Calculated properties

When silver gallium telluride (P2_1/c) is calculated with r2SCAN+rVV10, the hydrostatic pressure coefficient of the energy gap is 39.8 meV/GPa, the computed derivative of the band gap with respect to ln V is -1.70 eV, the computed slope of the minimum direct gap vs. ln(V/V0) is -2.55 eV and the bulk modulus under hydrostatic loading is 42.6 GPa. Experiment gives AgGaTe2 (chalcopyrite, I-42d) a bulk modulus of 35.7 GPa.
When AuLa3Se7Sn (P6_3) is calculated with r2SCAN+rVV10, the hydrostatic pressure coefficient of the energy gap is -8.0 meV/GPa, the computed derivative of the band gap with respect to ln V is 0.45 eV, the computed slope of the minimum direct gap vs. ln(V/V0) is 0.47 eV and the bulk modulus under hydrostatic loading is 57.0 GPa.